Computed values

GdBe<sub>2</sub>Si<sub>2</sub> [I4/mmm, no. 139] | r2SCAN | shear modulus 36 GPa | Young's modulus 96 GPa
LaAu<sub>2</sub>Bi [P6<sub>3</sub>/mmc, no. 194] | r2SCAN | shear modulus 16 GPa | Young's modulus 45 GPa
Pr<sub>2</sub>Fe<sub>3</sub>B<sub>12</sub> [Pmm2, no. 25] | PBE | shear modulus 133 GPa | Young's modulus 327 GPa
Zr<sub>2</sub>WNi<sub>9</sub> [P-4m2, no. 115] | r2SCAN | shear modulus 97 GPa | Young's modulus 251 GPa
LaCoSn<sub>2</sub> [Cmcm, no. 63] | r2SCAN | shear modulus 35 GPa | Young's modulus 93 GPa
V<sub>7</sub>O<sub>3</sub> [C2/m, no. 12] | r2SCAN | shear modulus 120 GPa | Young's modulus 294 GPa
V<sub>3</sub>MnB<sub>2</sub> [Amm2, no. 38], NSP calculation | r2SCAN | shear modulus 190 GPa | Young's modulus 463 GPa
TaFeGe [Pnma] | r2SCAN | shear modulus 86.7 GPa | Young's modulus 225 GPa
K2Li4Te3 [P4/nmm] | r2SCAN | shear modulus 15 GPa | Young's modulus 37 GPa
MgAgAs-type YAuPb | r2SCAN | shear modulus 39 GPa | Young's modulus 101 GPa
BaMgZn [Pnma, no. 62] | PBE | shear modulus 8 GPa | Young's modulus 21 GPa
FeBeB [Pnma, no. 62] | r2SCAN | shear modulus 182 GPa | Young's modulus 428 GPa
CaFe<sub>2</sub>Co<sub>2</sub>B<sub>4</sub> [P-4, no. 81], NSP calculation | r2SCAN | shear modulus 140 GPa | Young's modulus 347 GPa
Ba<sub>3</sub>Tb<sub>8</sub>C<sub>4</sub>Cl<sub>14</sub> [P-3, no. 147] | r2SCAN+rVV10 | shear modulus 13.4 GPa | Young's modulus 34.5 GPa
Gd<sub>3</sub>ZnGa<sub>2</sub>Al<sub>3</sub> [P-62m, no. 189] | r2SCAN | shear modulus 56 GPa | Young's modulus 135 GPa
MnBe<sub>2</sub>P<sub>2</sub> [I-42d, no. 122] | r2SCAN+rVV10 | shear modulus 68 GPa | Young's modulus 159 GPa